Simulation summary

We ran r2SCAN+rVV10 on the band of the bend of SiH bonded to three Si (6 modes per cell) at the reacting site after the step SiH2Cl2(g) → SiHCl2* + H* (at two bonded surface atoms (bare Si and bare Si)) on Si(110) surface with all other sites capped by H (1.3 nm² cell) (remark: the product may have lower forms) and found that its harmonic wavenumber (intensity-weighted mean) is 633 cm-1 and its harmonic wavenumber with D in place of H is 481 cm-1.

We ran PBEsol on the band of the Si-O stretch of OH bonded to Si (mixed with the motion of the slab's own bonds; the higher in wavenumber of 2 such; one mode per cell) at the reacting site before the step O-H* + Si(nPr)Cl3 → O-Si(nPr)Cl2* + HCl on SiO2 (amorphous, surface OH: 4.1 nm⁻²) (1.5 nm² cell) (remark: such values missed their lab check in r2SCAN+rVV10; one small patch, and a learned potential made the glass) and found that its harmonic wavenumber is 944 cm-1.